Calculated properties

gas-phase addition reaction of WOCl₄ with HCl giving W(OH)Cl₅ by transition-state theory with Eckart tunneling on PBE0-D3(BJ)//ωB97X-D3(BJ) (remark: not checked against measurements; may be far slower at low pressure) => log10 of the rate constant in cm³ molecule⁻¹ s⁻¹ (100 °C, high-pressure limit) -23.8, log10 of the rate constant in cm³ molecule⁻¹ s⁻¹ (200 °C, high-pressure limit) -21.7, log10 of the rate constant in cm³ molecule⁻¹ s⁻¹ (300 °C, high-pressure limit) -20.2, log10 of the rate constant in cm³ molecule⁻¹ s⁻¹ (400 °C, high-pressure limit) -19.1